DFT results

DFT-r2SCAN run on Li3NaB2F10 (C2/m, #12), +1% (001) biaxial strain finished: volume per atom = 10.8 Å³ per atom
DFT-PBEsol run on hexagonal diamond Si (P63/mmc), -1.5% biaxial strain in the (0001) plane finished: lowest optical-branch frequency at the BZ center (negative for an imaginary mode) = 92.92 cm-1, average κL at 300 K = 99.78 W/(m·K), lattice thermal conductivity perpendicular to the c axis at 300 K = 103.1 W/(m·K), lattice contribution to the c-axis thermal conductivity at 300 K = 93.19 W/(m·K), mean phonon thermal conductivity κph at 300 K, excluding phonon-isotope scattering = 105.2 W/(m·K); vs experimental value: unstrained Si (Fd-3m): thermal conductivity 150 W/(m K) (bulk); unstrained Si (diamond cubic, Fd-3m): thermal conductivity 150 W/(m K) (300 K)
vdW-DF-cx run on Ti2LaBaO6 (P4/mmm, #123) finished: electronic density of states near the Fermi level (within about 0.2 eV) = 0.265 states/eV per atom
HSE06+D3(BJ) run on TiHfTe6 (Pm, #6) finished: electronic density of states near the Fermi level (within about 0.2 eV) = 0.202 states/eV per atom
DFT-r2SCAN run on Li4Cs2Br5Cl (I-42m, #121), strained +3.6% in shear between [100] and [001] (remark: without LO-TO splitting) finished: ω_max(Γ) = 375 cm-1
HISS run on Sn2CP4 (Aea2) finished: computed minimum direct energy gap = 1.311 eV
DFT-PBEsol run on CdPt2Sc (Fmmm, #69) (remark: doubtful: it relaxed to a cell whose proportions differ from the given one's by over 8%) finished: volume per atom = 16.6 Å³ per atom
DFT-r2SCAN run on pyrite-type magnesium peroxide, ε_biax = -3% in the (001) plane, all other strains zero finished: mean NN distance = 1.662 Å, shortest bond length from Mg to its first coordination sphere = 2.016 Å, largest Mg–ligand distance in the first coordination shell = 2.054 Å
DFT-PBEsol run on Bi2CaAg4 (R-3m, #166) finished: electronic density of states near the Fermi level (within about 0.2 eV) = 0.193 states/eV per atom, c11 = 114.5 GPa, c12 = 53.72 GPa, c13 = 36.73 GPa, c33 = 69.41 GPa, c44 = 4.95 GPa
MS-PBEl run on ZnPt2CaSr (Imm2, #44) finished: E_f = -0.75 eV/atom
DFT (LDA) run on Ni5Ti (Cmmm, #65) finished: volume per atom = 10.6 Å³ per atom
HISS run on NiFe5 (P4/mmm, #123), uniaxial strain ε = +3% along [001] (remark: not the ground state; doubtful: the cell isn't fully relaxed) finished: electronic density of states near the Fermi level (within about 0.2 eV) = 0.385 states/eV per atom, electron spin polarization in an energy window around EF = -41.48 %, max. atomic spin moment ms = 3.212 μB, elastic strain energy = -4.374 meV per atom, applied uniaxial stress (σ > 0 for tension) = 1.797 GPa
DFT-r2SCAN run on Li6S2Se (I4/mmm, #139) (remark: doubtful) finished: electron effective mass = 0.39 m_e
MACE-MPA-0 (machine-learned potential) run on Mg2GeS4 (I-42m, #121) (remark: without LO-TO splitting) finished: ω_max(Γ) = 371 cm-1
DFT-r2SCAN run on NiPt2Sc (P4/mmm, #123) (remark: without LO-TO splitting) finished: ω_max(Γ) = 261 cm-1
AM05 run on calcium carbonate (Imm2, #44) (remark: doubtful: it includes the strain energy of another functional's geometry) finished: E_f = -2.22 eV/atom; vs experimental value: CaCO3 (calcite, R-3c): formation enthalpy -1206.9 kJ/mol, or -2.5018 eV/atom (298 K)
DFT-r2SCAN run on Cu2Ni3W (P4/mmm, #123), keeping the WNi3Zn2 lattice finished: c-axis resistivity–mean free path product = 9.572 10⁻¹⁶ Ω m²
vdW-DF-cx run on HfZrGe2O8 (I-4m2) finished: computed energy gap = 4.42 eV
PET-OMAD-S (machine-learned potential) run on AlCuMg (Imma, #74) finished: volume per atom = 15.5 Å³ per atom
rSCAN run on CaS (P63/mmc) finished: computed minimum direct energy gap = 3.314 eV; vs experimental value: CaS (phase not stated): smallest direct gap 5.34 eV (2 K, at X)
r2SCAN+SOC run on GaCdPdBa (R3m, #160), uniaxial strain ε = +2% along [0001] finished: volume per atom = 26.7 Å³ per atom
DFT-PBEsol run on SbTe2 (C2/m, #12) finished: computed energy gap = 0.00 eV
DFT-PBEsol run on Li2PtSn (F-43m) (remark: doubtful: two programs disagree under PBEsol) finished: intrinsic resistivity at 300 K = 9.0 μΩ-cm
r2SCAN+D3(BJ) run on Zr3S3SeTe2 (Cm, #8), -3% (001) biaxial strain finished: lowest optical-branch frequency at the BZ center (negative for an imaginary mode) = 45.62 cm-1